According to RPBE//rev-vdW-DF2, the reaction C2H2* → CHC* + H* on Si-terminated C54-TiSi2(111) has an activation energy from the adsorbed reactant of 1.93 eV and an E$_{TS}$ − E(gas-phase reactant) of 0.08 eV. At the DFT (PBEsol) level, CoSi2 [Fm-3m] (fluorite-type structure, in shear on (111) along [-1-12], other stresses relaxed) (remark: the same calculation in r2SCAN missed its lab check; in r2SCAN an instability sets in before the peak) shows an ideal shear strength (first maximum of the true stress) of 17.7 GPa.